Simulation summary

TASK gives a regular As-As bond with added H and F near the interface of Al2O3 on As-terminated In0.5Ga0.5As(001) (1.2 Å into the In0.5Ga0.5As from interface 1, the upper As-terminated (001) face of In0.5Ga0.5As against Al2O3) (remark: one site in one model; one charge is only metastable; includes a wider rearrangement of the stack; the same calculation in HSE06 missed its lab check) a thermodynamic charge transition level ε(+1/0) referenced to the In0.5Ga0.5As valence band maximum of -0.44 eV and a thermodynamic charge transition level ε(0/-2) referenced to the In0.5Ga0.5As valence band maximum of 1.12 eV.